DFT results

[LDA] Ba2CoB2O6 in R-3m: electron spin polarization in an energy window around E_F = -99.83 %, max. atomic spin moment m_s = 2.516 μ_B
[PBEsol] Ce2CuRuSi2 in P-4m2, (001) in-plane biaxial strain of +1.5%, no out-of-plane cell relaxation: electron spin polarization in an energy window around E_F = 47.38 %, max. atomic spin moment m_s = 0.527 μ_B, energy relative to the unstrained structure = 4.232 meV atom⁻¹, mean in-plane stress (negative in compression) = 2.316 GPa
[LDA] Sr2HfNiO6 in P4/mmm, -2.25% biaxial strain in the (110) plane: electron spin polarization in an energy window around E_F = -9.66 %, max. atomic spin moment m_s = 0.067 μ_B
[MS1] Ba2Cu2NiO2Se2 in I4/mmm (remark: doubtful): electron spin polarization in an energy window around E_F = 12.03 %, max. atomic spin moment m_s = 0.405 μ_B
[r2SCAN] RhFeNi2O6 in R3, R3-ordered, unlike-pair fraction 75%: electron spin polarization in an energy window around E_F = 86.67 %
[LDA] V2FeCu5 in P-4m2: electron spin polarization in an energy window around E_F = 5.83 %, max. atomic spin moment m_s = 1.129 μ_B
[LDA] VSn2S3Te2Se in Cm: electron spin polarization in an energy window around E_F = 47.60 %, max. atomic spin moment m_s = 1.003 μ_B
[BEEF-vdW] LaCo2Ga in P63/mmc: electron spin polarization in an energy window around E_F = -46.31 %, max. atomic spin moment m_s = 0.643 μ_B
[vdW-DF2] CrPt7 in Fm-3m (remark: doubtful): electron spin polarization in an energy window around E_F = 32.24 %
[HISS] RhPt5Ni4 in P4/mmm: electron spin polarization in an energy window around E_F = -29.20 %, max. atomic spin moment m_s = 1.504 μ_B
[r2SCAN] Fe5CoZn2 in Pbam (remark: doubtful: two programs disagree under PBEsol): electron spin polarization in an energy window around E_F = -58.49 %
[LDA+U] NiAgB2Br8 in P-3m1: electron spin polarization in an energy window around E_F = -80.18 %, max. atomic spin moment m_s = 1.079 μ_B